Computed values

According to DD-r2SCAN, Zr on Si's site next to interstitial O in α-quartz SiO2 (P3221) (net spin 1 μB at charge -1 and 0 μB at charge -2, in a metastable form at charge -2) (remark: such values missed their lab check) has a vertical emission energy for radiative capture of an electron by the defect in charge state -1 of 1.91 eV, a vertical photoionisation energy for electron release from charge state -2 of 6.94 eV, a classical (Franck-Condon) emission energy for radiative hole capture at charge -2 of 3.64 eV and a vertical photoionisation energy for hole release from charge state -1 of 8.67 eV.

At the PBEsol level, Cu on Nb's site at the 1/2⟨111⟩ edge dislocation in niobium (Nb) (No. 229) (b = 1/2⟨111⟩, line direction ⟨112⟩, slip plane (110), defect spacing of 8.0 Å along the line) (remark: the same calculation in r2SCAN missed its lab check in other metals) shows a binding energy to the dislocation (positive = attractive) of 0.58 eV.